First-principles data

We ran transition-state theory on r2SCAN+rVV10 (no better than guessing on published processes) on the initial uptake of bis(ethylcyclopentadienyl)ruthenium with no inhibitor on Si0.5Ge0.5(100)-(2×1), with one H on each dimer atom versus methylated amorphous SiO2 (a model of SiOCH), with 2.8 Si-CH3 and 1.4 OH per nm² (precursor pressure of 10 Pa) (remark: this method missed its lab check on sticking probabilities; first steps on ideal surfaces, not a film's selectivity; one patch of a glass that a learned potential made; the limits are for a further step that takes 1 s or no time; the slab may have a lower form; this approach missed its lab check on selectivity; uptake on SiOCH may be too high) and found that its lower bound on the uptake rate ratio of hydrogen-terminated SiGe to SiOCH at 150 °C (in orders of magnitude) is -2.6 and its upper bound of the log10 uptake rate on hydrogen-terminated SiGe relative to SiOCH at 150 °C is 1.3.